## BiTe2Br4 [P-1]
r2SCAN+D3(BJ) results
calculated band gap: 1.07 eV